r²SCAN run on La₄GaSn₃ [Pmm2] finished: states at Fermi level with spin-orbit coupling = 0.51 per eV per atom
r²SCAN run on Hf₆Zr₃N [Cmc2₁] finished: states at Fermi level with spin-orbit coupling = 0.64 per eV per atom, cohesive energy with spin-orbit coupling = 6.19 eV/atom
r²SCAN run on Rb₄KHg₃F₁₂ [Im-3m] finished: states at Fermi level with spin-orbit coupling = 0.30 per eV per atom
r²SCAN run on Ca₅Cu₂Sn [I4/mcm] finished: states at Fermi level with spin-orbit coupling = 0.41 per eV per atom
r²SCAN run on U3Ni4P4 [Immm] finished: states at Fermi level with spin-orbit coupling = 0.96 per eV per atom
r²SCAN run on Sr₂In₅Sn [I4mm] finished: states at Fermi level with spin-orbit coupling = 0.35 per eV per atom
r²SCAN run on ThCo₂GeC [Cmcm] finished: states at Fermi level with spin-orbit coupling = 0.53 per eV per atom
r²SCAN run on Co₂PtSi₂ [P4/mbm] finished: states at Fermi level with spin-orbit coupling = 0.43 per eV per atom, cohesive energy with spin-orbit coupling = 5.12 eV/atom